At the DFT (r2SCAN) level, Pb$_{2}$ZnSnTe$_{4}$ (lead zinc tin telluride) in R$\bar{3}$m (remark: without LO-TO splitting) shows a top optical phonon of 133 cm-1.

At the DFT (r2SCAN) level, LuAgSSe in R$\bar{3}$m (-1.5% isotropic strain within the (11$\bar{2}$0) plane) (remark: without LO-TO splitting) shows a top optical phonon of 303 cm-1.

According to DFT (r2SCAN), K$_{2}$HfTeO$_{6}$ in Fm$\bar{3}$m (remark: without LO-TO splitting) has a top optical phonon of 849 cm-1.

At the rVV10 level, Zr3SSe3Te2 in P3m1 (remark: without LO-TO splitting) shows a top optical phonon of 281 cm-1.